Simulation summary

Compound  Symmetry  System  Functional  Remark  Result
gaseous ZnHF  -  -  PBE0-D3(BJ)  -  μ 2.14 D; highest occupied molecular orbital (HOMO) energy -9.77 eV; calculated E<sub>LUMO</sub> − E<sub>HOMO</sub> 9.16 eV; ZPE 22.3 kJ mol⁻¹; standard molar entropy S°_m(298 K) 233 J/(mol K); strongest IR band position (harmonic) 490 1/cm
hydrogen–strontium neutral-atom pair in isolation  -  lowest electronic state found, spin-unrestricted  scalar-relativistic r²SCAN  -  expectation value of S² at a separation of 1.2 Å 0.75; expectation value of S² at a separation of 1.3 Å 0.75; expectation value of S² at a separation of 1.4 Å 0.75; expectation value of S² at a separation of 1.5 Å 0.75; expectation value of S² at a separation of 1.6 Å 0.75
tantalum(III) nitride  P-6m2  WC-type structure, under a constant hydrostatic tension of 2 GPa, in tension along [2-1-10], other stresses relaxed, stress and strain counted from the hydrostatic state  r²SCAN  -  volume change at 30% tensile strain 12.7 %
the gas-phase reaction Ca(NEt2)2 → Ca(NEt2) + NEt2  -  -  PBE0-D3(BJ)  not checked against measurements  reaction enthalpy for bond cleavage at 298 K 268.0 kJ mol⁻¹; ΔS(298 K, 1 bar) for the reaction 179 J/(mol K)
gas-phase dissociation BH2(NEt2) → BH2 + NEt2  -  -  r²SCAN-D4//ωB97X-D3(BJ)  not checked against measurements  bond dissociation energy D_0 5.25 eV
amorphous-phase AlOF  -  ligand transfer F* + TiCl4 → Cl* + TiFCl3, which hands Cl to a top Al atom (originally bonded to 4 F and 2 O), 1.39 nm² cell  r²SCAN+rVV10  this method missed its lab check on barriers; a higher saddle may lie on the way; a lower path may exist; one site of one small amorphous model; the barrier may be largely the molecule's release from another site; the product has a lower form; the starting site has a lower form  overall activation energy with desorption included, taken as the largest climb from any state to a later one 2.68 eV
gas-phase dissociative electron attachment e⁻ + GaMe2Ph → GaMePh + CH3⁻  -  -  B2GP-PLYP-D3(BJ)//ωB97X-D3(BJ)  not checked against measurements  thermodynamic threshold energy at 0 K 3.28 eV
alpha-cristobalite SiO<sub>2</sub> (101) surface carrying 4.9 × 10¹⁴ single silanols/cm²  -  band of the bend of OH bonded to Si (mixed with the bend of OH bonded to Hf and Si; Si-O stretch of OH bonded to Si; the 2nd highest in wavenumber of 3 such; one mode per cell) at the reacting site after the step O-H* + Hf(OMe)4 → O-Hf(OMe)3* + MeOH, 1.6 nm² cell  GGA-PBEsol  not checked against measurements; the product may have lower forms; rough, from few k-points  IR intensity per cell summed over both in-plane directions 59 km/mol
interstitial H in amorphous In-Zn oxide (In:Zn = 1:5)  -  charge -1, with H bonded to Zn at 1.63 Å, Zn at 1.67 Å, and 2.57 Å from the nearest O  r²SCAN  a learned potential made the glass; this method's wavenumbers just missed their lab check  highest harmonic vibrational frequency of H 1600 1/cm; Bader charge of H -0.41 e
interstitial O near the interface of amorphous HfO2 on amorphous In3GaZn2O8  -  1.8 Å into the amorphous In3GaZn2O8 from interface 1, bonded to 1 Hf + 1 O at charge +2, bonded to 1 Hf + 2 Zn at charge -2  r²SCAN  one site in one model; its depth differs with its charge; the same calculation in HSE06 missed its lab check  effective U for charge state +1 -0.07 eV; effective U for charge state 0 1.12 eV; effective U for charge state -1 -0.33 eV
GeO<sub>2</sub> in the anatase structure  -  stress-free, space group I41/amd, the ideal anatase cell's axes a ≤ b, single domain at 0 K and fixed strain  r²SCAN+rVV10 with PBEsol's Born charges and ε∞  this method missed its lab check  a-axis static dielectric constant 12.2; static κ along the b axis 12.2; c-axis static dielectric constant 8.05
(0001)-oriented wurtzite-phase ZnO, surface-hydroxylated to 5.6 bridging OH groups/nm²  -  surface O atom (bonded to 2 H and Zn; donating 2 H bonds to O; 0.6 Å above the adsorbate-free surface's top heavy atom) beside reacted SiMe3Cl (split into C3H9Si (on O) and Cl (on Zn)), coverage 0.92 per nm²  r²SCAN on r²SCAN+rVV10 geometries  the slab has an unscreened polarization field; other products may be lower  Bader charge on O in the ground state -1.35 e; Bader charge of O with the core hole (hole charge included) -0.85 e
an N vacancy near the interface of Al2O3 on GaN(0001)  -  6.1 Å into the GaN from interface 2, the N face, (000-1), of GaN against Al2O3, at a site bonded to 4 Ga  HISS  one site in one model; not converged with the cell's size; the same calculation in HSE06 missed its lab check  +3/+1 trap level above the GaN valence band edge 1.15 eV
otherwise bare Si(001)-(2×1)  -  reaction SiHCl* → SiCl* + H* (decomposition of an adsorbed fragment; the group's H moves to a surface Si atom that is bonded to its site) bridging neighbouring atoms of two dimers in one row (Si and Si), 2.36 nm² cell  r²SCAN+rVV10  -  zero-point vibrational energy correction to the barrier height -0.09 eV
germanium–iridium neutral-atom pair in isolation  -  lowest electronic state found, head-on collision, by centre-of-mass energy  scalar-relativistic PBE0  not checked against measurements; lacks spin-orbit coupling, which matters here  r<sub>min</sub>(E = 1 eV) 1.722 Å; r<sub>min</sub>(E = 3 eV) 1.670 Å; r<sub>min</sub>(E = 10 eV) 1.547 Å; r<sub>min</sub>(E = 30 eV) 1.370 Å; r<sub>min</sub>(E = 100 eV) 1.132 Å; r<sub>min</sub>(E = 300 eV) 0.901 Å
polar o-phase (Pca21) HfO<sub>2</sub> (001) film with 8 layers of metal ions and vacuum on both sides  -  polar axis c, 1×2 cell, with 1 × (O²⁻ added on the positive face and O²⁻ taken off on the negative face) per 52 Å² cell  r²SCAN+rVV10  not checked against measurements  surface energy γ (mean of both faces) 2.35 J m-2; energy with respect to the bulk monoclinic (P21/c) phase 526.2 meV per cation; energy of the parent bulk crystal relative to the bulk monoclinic (P21/c) phase 44.8 meV per cation; ΔE<sub>vac</sub> (P+ surface minus P− surface) -0.02 eV
polar o-Hf<sub>0.5</sub>Zr<sub>0.5</sub>O<sub>2</sub> with 6.25% of the cations replaced by Y and 1.56% of the O sites left vacant as compensation  -  clamped to the polar phase's (001) plane at -1% biaxial strain, in its own lowest orientation, one quasi-random Hf15Zr15Y2O63 cell  r²SCAN+rVV10  -  effective coordination of Y atoms 6.4; mean bond distance of Y to its bonded neighbours 2.248 Å; effective coordination of Hf atoms 6.7; mean bond distance of Hf to its bonded neighbours 2.124 Å; effective coordination of Zr atoms 6.6; mean bond distance of Zr to its bonded neighbours 2.134 Å
a-In–Ga–Zn–O with cation ratio In:Ga:Zn = 2:1:3  -  O atom (bonded to 2 In and 2 Zn; to 1 In and 2 Zn without the defect; 3.39 Å from the defect) at interstitial H (charge +1; as a hydroxyl; nearest metals Zn at 2.3 Å, Zn at 2.3 Å, Zn at 2.7 Å, Zn at 2.7 Å and Ga at 2.8 Å)  LAK on r²SCAN geometries  such values missed their lab check; a learned potential made the glass  C_Q(¹⁷O) -2.00 MHz
one Au atom on free-standing monolayer 1H-WSe2 with one W vacancy  -  -  RPBE on r²SCAN+rVV10 geometries  not checked against measurements; from below, a trap on the path costs more to leave; leaving the opening costs more  permeation barrier through the sheet from the upper side, relative to the adsorption site where the atom lands 0.00 eV; ΔE‡ for upward passage through the sheet, relative to the landing site on the lower face 0.00 eV
ordered Hf<sub>0.5</sub>Zr<sub>0.5</sub>O<sub>2</sub>  Pc  palladium interstitial defect (Pd<sub>i</sub>), an ordered alloy, in the lowest form on its migration path  r²SCAN  a rival form or path lies close; not checked against measurements  relaxation volume ΔV<sub>rel</sub> of the +2 charge state, Fermi energy at the valence band edge 18.2 Å^3; relaxation volume ΔV<sub>rel</sub> of the +2 charge state, Fermi energy at the conduction band edge 22.4 Å^3
SiO<sub>2</sub>/Si(001) system with nitrogen incorporation  -  Si dangling bond (backed by three O) (charge +1; 5.6 Å into the amorphous SiO2 from the interface; nearest its centre are Si at 0.0 Å, O at 1.6 Å and O at 1.6 Å) in a stack  PBEsol on HSE06 geometries  atoms' shifts narrowly missed their lab check; one small model of the interface  defect-induced chemical shift of the oxygen 1s binding energy (initial state, one atom, higher-valued of 2 environments at 3.7 Å from the defect centre) 0.77 eV; initial-state O 1s binding energy shift due to the defect, for a single atom 3.8 Å from the defect centre 0.48 eV; defect-induced ΔE<sub>B</sub>(O 1s) (initial state, averaged over 2 atoms 3.9 Å from the defect center, lower of 2 distinct values there) 0.79 eV; defect-induced chemical shift of the oxygen 1s binding energy (initial state, one atom, higher-valued of 2 environments at 3.9 Å from the defect centre) 0.85 eV; defect-induced ΔE<sub>B</sub>(O 1s) (initial state, averaged over 2 atoms 4.0 Å from the defect center, lower of 2 distinct values there) 0.55 eV; defect-induced chemical shift of the oxygen 1s binding energy (initial state, one atom, higher-valued of 2 environments at 4.0 Å from the defect centre) 0.64 eV
an isolated pair of neutral Co and Sb atoms  -  lowest electronic state found  scalar-relativistic r²SCAN  -  HOMO energy at 0.7 Å -5.46 eV; HOMO energy at 0.8 Å -5.71 eV; HOMO energy at 0.9 Å -5.87 eV; HOMO energy at 1 Å -5.18 eV; HOMO energy at 1.1 Å -5.37 eV; HOMO energy at 1.2 Å -4.82 eV
O interstitial in low-density amorphous InGaZnO<sub>4</sub> (4.75 g/cm³)  -  at a site where it rests at charge 0 as a peroxide ion, with O bonded to Ga at 1.94 Å, Zn at 2.21 Å, and O bonded to Ga at 2.05 Å, In at 2.21 Å, Fermi level at the conduction band minimum, against ½O2  HSE  a learned potential made the glass; not checked against measurements, and a related check on crystals missed; one site in one model; includes a lasting rearrangement of the glass  E<sub>f</sub> (q = -2) -1.83 eV
the gas-phase dissociative ionization e⁻ + MoMe2 → MoMe⁺ + CH3 + 2 e⁻  -  -  B2GP-PLYP-D3(BJ)//ωB97X-D3(BJ)  not checked against measurements  thermodynamic threshold energy at 0 K 9.57 eV
reaction Mo(N(CH3)2)3(NH2)* → Mo(N(CH3)2)3* + NH2* on Mo/N-terminated β-Mo2N(001)  -  -  rev-vdW-DF2  -  transition-state Mo–N bond length for the bond being broken 3.42 Å; magnitude of the imaginary vibrational wavenumber at the saddle point, slab kept rigid 71 1/cm; net atomic Bader charges summed over the adsorbate in the transition state -0.81 e; E<sub>ZPE</sub>(TS) − E<sub>ZPE</sub>(IS) -0.07 eV
Mo(110)-(2×1)-O surface (0.5 ML, threefold hollow sites)  -  reaction N2H4 → NHNH2* + H* (dissociative adsorption), 1.12 nm² cell  RPBE//r²SCAN+rVV10  not checked against measurements  reactant adsorption energy (negative if bound) -0.58 eV; energy of reaction, from isolated reactants to product -0.56 eV; reaction energy at the most stable site found, from separated reactants to product -1.27 eV
gaseous Pt(OH)2  -  name: dihydroxoplatinum  ωB97M-V//ωB97X-D3(BJ)  not checked against measurements; a ground state's spin is unsure  AIE 9.65 eV; electron affinity (vertical) 2.17 eV; adiabatic electron affinity 2.44 eV
a-In–Ga–Zn–O with cation ratio In:Ga:Zn = 5:1:3  -  In atom (bonded to 6 O; 2.73 Å from the defect) at an O vacancy holding two H (charge +2; as one H on metal and a hydroxyl; the missing O was bonded to 3 In and 1 Zn; nearest metals In at 2.0 Å, In at 2.5 Å, In at 2.6 Å, Zn at 2.6 Å and In at 3.6 Å)  r²SCAN  such values missed their lab check, which had only other elements; a learned potential made the glass  ¹¹⁵In quadrupolar coupling constant C_Q -177 MHz; asymmetry parameter of the nuclear quadrupole interaction 0.82
S substituting for Si at the coincidence interface of Si-terminated CoSi2(111) with bcc Ta(110)  -  one solute atom per 1.22 nm², matched at 5:8 surface cells, rotated by 24.7°, Ta strained by 0.5% and -1.5%  GGA-PBEsol  the same calculation in r2SCAN missed its lab check; an idealized interface, with no sites tried inside the Ta; the conductor would break within itself first  Rice-Wang embrittlement energy per solute atom, signed negative for embrittlers and positive for cohesion enhancers, solute ending up on the Ta fracture surface -1.70 eV
dissociative electron attachment to gas-phase SiFClBrI yielding Br⁻ and SiFClI  -  -  r²SCAN-D4//ωB97X-D3(BJ)  not checked against measurements  thermodynamic threshold energy at 0 K 0.49 eV
In-Ga-O in the amorphous phase (In:Ga at. ratio 2:1)  -  O atom (bonded to 3 In at 2.02 to 2.14 Å), defect-free, quenched sample 1  HSE06 on r²SCAN geometries  such values missed their lab check; a learned potential made the glass  C_Q(¹⁷O) 3.47 MHz
V_Mo point defect in a suspended MoSi<sub>2</sub>N<sub>4</sub> monolayer  -  -  dielectric-dependent range-separated hybrid r²SCAN  such values missed their lab check  acceptor ionization energy (-/0) 1.46 eV; trap depth E<sub>c</sub> − E<sub>t</sub> (-/0) 1.39 eV; defect level ε(0/-1) with respect to the vacuum level -4.57 eV; trap level E<sub>t</sub> − E<sub>v</sub> (2-/-) 2.36 eV; trap depth E<sub>c</sub> − E<sub>t</sub> (2-/-) 0.49 eV; defect level ε(-1/-2) with respect to the vacuum level -3.67 eV